{"compound": "BaAgAu₄Sn₂", "space_group": "R3̄m, #166", "method": "r²SCAN", "number of electrons in occupied 5s states per Sn atom": 1.7, "occupied Sn 5s band centre relative to EF [eV]": -7.17, "number of electrons in occupied 5p states per Sn atom": 3.0, "occupied Sn 5p band centre relative to EF [eV]": -3.26}
{"compound": "In₇GaSn₄", "space_group": "C2/m, #12", "method": "r²SCAN", "number of electrons in occupied 5s states per In atom": 1.3, "occupied In 5s band centre relative to EF [eV]": -4.85, "number of electrons in occupied 5p states per In atom": 1.7, "occupied In 5p band centre relative to EF [eV]": -3.68, "number of electrons in occupied 4s states per Ga atom": 1.2, "occupied Ga 4s band centre relative to EF [eV]": -5.83}
{"compound": "Pb3Bi2O8", "space_group": "C2/m", "method": "r²SCAN", "number of electrons in occupied 6p states per Bi atom": 1.3, "normalized first moment of the occupied Bi 6p projected density of states about the VBM [eV]": -3.55, "number of electrons in occupied 2p states per O atom": 4.9, "normalized first moment of the occupied O 2p projected density of states about the VBM [eV]": -2.50}
{"compound": "Li₄PdGeO₆", "space_group": "C2, #5", "method": "r²SCAN", "number of electrons in occupied 2p states per O atom": 5.1, "normalized first moment of the occupied O 2p projected density of states about the VBM [eV]": -2.62}
{"compound": "Y4GaBi", "space_group": "C2/c", "method": "r²SCAN", "number of electrons in occupied 6s states per Bi atom": 1.6, "occupied Bi 6s band centre relative to EF [eV]": -11.36, "number of electrons in occupied 6p states per Bi atom": 3.8, "occupied Bi 6p band centre relative to EF [eV]": -3.01}
{"compound": "Rh3AuGe4", "space_group": "Pm", "method": "r²SCAN", "number of electrons in occupied 4d states per Rh atom": 8.4, "occupied Rh 4d band centre relative to EF [eV]": -3.01, "number of electrons in occupied 5d states per Au atom": 9.5, "occupied Au 5d band centre relative to EF [eV]": -5.66, "number of electrons in occupied 4s states per Ge atom": 1.4, "occupied Ge 4s band centre relative to EF [eV]": -9.16}
{"compound": "Sc₃Rh₂In₃", "space_group": "P6̄2m, #189", "method": "r²SCAN", "number of electrons in occupied 5p states per In atom": 2.3, "occupied In 5p band centre relative to EF [eV]": -2.72}
{"compound": "γ-brass Ir₂Zn₁₁", "method": "r²SCAN", "number of electrons in occupied 5d states per Ir atom": 8.6, "occupied Ir 5d band centre relative to EF [eV]": -2.75, "number of electrons in occupied 3d states per Zn atom": 10, "occupied Zn 3d band centre relative to EF [eV]": -7.55}
{"compound": "Fr₃Cu₂Br₇", "space_group": "I4/mmm, #139", "method": "r2SCAN+rVV10", "number of electrons in occupied 3d states per Cu atom": 9.5, "occupied Cu 3d band centre relative to EF [eV]": -2.11, "number of electrons in occupied 4p states per Br atom": 5.6, "occupied Br 4p band centre relative to EF [eV]": -1.94}
{"compound": "PtAu₂Sn₈", "space_group": "C2/m, #12", "method": "r²SCAN", "number of electrons in occupied 5p states per Sn atom": 2.5, "occupied Sn 5p band centre relative to EF [eV]": -3.11}
{"compound": "YSc₃Fe₈", "space_group": "R3m, #160", "method": "r²SCAN", "number of electrons in occupied 4d states per Y atom": 2.5, "occupied Y 4d band centre relative to EF [eV]": -1.81, "number of electrons in occupied 3d states per Sc atom": 2.0, "occupied Sc 3d band centre relative to EF [eV]": -1.37, "number of electrons in occupied 3d states per Fe atom": 6.8, "occupied Fe 3d band centre relative to EF [eV]": -1.97}
{"compound": "Li₂AgF₄", "space_group": "C2/c, #15", "method": "r²SCAN", "number of electrons in occupied 4d states per Ag atom": 9.3, "normalized first moment of the occupied Ag 4d projected density of states about the VBM [eV]": -2.44, "number of electrons in occupied 2p states per F atom": 5.7, "normalized first moment of the occupied F 2p projected density of states about the VBM [eV]": -2.84}